DFT results

At the HSE06-D3(BJ)//r²SCAN+rVV10 level, the reaction O-AlMe2* + NH2 → O-AlMe(CH2)* + NH3 (hydrogen abstraction by a radical; following O-H* + AlMe3 → O-AlMe2* + CH4; the grafted Al is bonded to one O and one OH of the surface) on α-cristobalite SiO2(101) with 4.9 single silanols per nm² (1.63 nm² cell) shows a calculated gap of the thin slab with its surface states (before the step) of 5.93 eV, a highest occupied level of the slab (before the step, relative to vacuum) of -7.30 eV, a lowest unoccupied level of the slab (before the step, relative to vacuum) of -1.37 eV, a calculated gap of the thin slab with its surface states (at the transition state) of 3.09 eV, a calculated gap of the thin slab with its surface states (after the step, with any gaseous product gone) of 3.76 eV and a highest occupied level of the slab (after the step, with any gaseous product gone, relative to vacuum) of -6.67 eV.

According to HSE06-D3(BJ)//r²SCAN+rVV10, the etch step (*Ge)2(*GeF)SiF + HF(g) → (*Ge)(*GeF)SiF2 + *GeH (HF breaking the Si-Ge back bond; Ge in place of three of the site's Si neighbours) on Si(100)-(2×1):F with one F per dimer atom (supercell cross-section 1.18 nm²) (remark: its k-points omit Γ, so the gap may be too wide) has a calculated gap of the thin slab with its surface states (before the step) of 1.89 eV, a highest occupied level of the slab (before the step, relative to vacuum) of -7.19 eV, a lowest unoccupied level of the slab (before the step, relative to vacuum) of -5.30 eV, a calculated gap of the thin slab with its surface states (at the transition state) of 1.75 eV and a calculated gap of the thin slab with its surface states (with the products adsorbed) of 1.98 eV.